{"compound": "platinum silicide (PtSi)", "space_group": "Pm-3m", "method": "rVV10", "near-Fermi-level density of states (DOS, window half-width ≈ 0.2 eV) [states/eV per atom]": 0.396, "E − E(Pnma) [meV per atom]": 462.7}
{"compound": "NbTaC2", "space_group": "P4/mmm", "method": "PBEsol", "near-Fermi-level density of states (DOS, window half-width ≈ 0.2 eV) [states/eV per atom]": 0.336, "mean magnitude of the group velocity on the Fermi surface [10⁵ m/s]": 8.659, "VRH shear modulus G [GPa]": 244.1, "polycrystalline Young's modulus (Hill) [GPa]": 589.0, "elastic constant C11 [GPa]": 640.3, "elastic constant C12 [GPa]": 251.5}
{"compound": "ScCu2PS2", "space_group": "I4/mmm", "method": "optB86b-vdW", "near-Fermi-level density of states (DOS, window half-width ≈ 0.2 eV) [states/eV per atom]": 0.739}
{"compound": "MgGeSi2As4", "space_group": "I-4", "method": "PBE", "near-Fermi-level density of states (DOS, window half-width ≈ 0.2 eV) [states/eV per atom]": 0.233}
{"compound": "Mn6InGaC2", "space_group": "P4/mmm", "system": "ε_biax = +1.5% in the (001) plane", "method": "TPSS", "near-Fermi-level density of states (DOS, window half-width ≈ 0.2 eV) [states/eV per atom]": 0.934, "near-EF spin polarization [%]": -30.17, "maximum local spin moment [μ_B]": 2.641}
{"compound": "titanium monosulfide (TiS)", "space_group": "F-43m", "method": "r2SCAN", "near-Fermi-level density of states (DOS, window half-width ≈ 0.2 eV) [states/eV per atom]": 1.290, "mean magnitude of the group velocity on the Fermi surface [10⁵ m/s]": 2.134, "near-EF spin polarization [%]": 59.31, "maximum local spin moment [μ_B]": 1.088}
{"compound": "LiCdIn2", "space_group": "F-43m", "method": "rSCAN", "remark": "doubtful", "near-Fermi-level density of states (DOS, window half-width ≈ 0.2 eV) [states/eV per atom]": 0.435, "mean magnitude of the group velocity on the Fermi surface [10⁵ m/s]": 10.61}
{"compound": "NbMo2CN2", "space_group": "P3m1", "system": "+3% shear strain between [0001] and [11-20]", "method": "r2SCAN", "near-Fermi-level density of states (DOS, window half-width ≈ 0.2 eV) [states/eV per atom]": 0.317}
{"compound": "Nb3Cr3C4", "space_group": "P4mm", "system": "at 2.5 GPa", "method": "AM05", "near-Fermi-level density of states (DOS, window half-width ≈ 0.2 eV) [states/eV per atom]": 0.840, "near-EF spin polarization [%]": 13.59, "maximum local spin moment [μ_B]": 1.968}
{"compound": "NbMoS4", "system": "sheet, -0.75% uniaxial strain in its plane, at right angles to a shortest lattice vector", "method": "PW91", "near-Fermi-level density of states (DOS, window half-width ≈ 0.2 eV) [states/eV per atom]": 0.491}
{"compound": "ordered W0.25Mo0.75", "space_group": "R-3m", "system": "under uniaxial strain of +2.4% in the [1-100] direction", "method": "PBE", "near-Fermi-level density of states (DOS, window half-width ≈ 0.2 eV) [states/eV per atom]": 0.595, "mean magnitude of the group velocity on the Fermi surface [10⁵ m/s]": 7.297, "strain energy [meV per atom]": 8.103, "σ_uniaxial (tensile > 0) [GPa]": 6.847}
{"compound": "B2 ZrRu", "space_group": "Pm-3m", "method": "RPBE", "near-Fermi-level density of states (DOS, window half-width ≈ 0.2 eV) [states/eV per atom]": 0.322, "mean magnitude of the group velocity on the Fermi surface [10⁵ m/s]": 6.390}
{"compound": "NbSnTe4", "space_group": "P3m1", "system": "ε_biax = +0.75% in the (0001) plane", "method": "revPBE", "near-Fermi-level density of states (DOS, window half-width ≈ 0.2 eV) [states/eV per atom]": 0.815}
{"compound": "Hf4ZrC4O", "space_group": "R3m", "system": "under uniaxial strain of +0.8% in the [1-100] direction", "method": "optB88-vdW", "near-Fermi-level density of states (DOS, window half-width ≈ 0.2 eV) [states/eV per atom]": 0.274}
{"compound": "CuSbF4", "space_group": "Cmmm", "system": "under 6 GPa", "method": "PW91", "remark": "doubtful", "near-Fermi-level density of states (DOS, window half-width ≈ 0.2 eV) [states/eV per atom]": 0.480}
{"compound": "LiRuGa2", "space_group": "Fm-3m", "method": "PBEsol", "near-Fermi-level density of states (DOS, window half-width ≈ 0.2 eV) [states/eV per atom]": 0.405, "mean magnitude of the group velocity on the Fermi surface [10⁵ m/s]": 7.194, "directionally averaged bare plasma frequency [eV]": 6.652, "directionally averaged resistivity–mean free path product [10⁻¹⁶ Ω m²]": 8.561}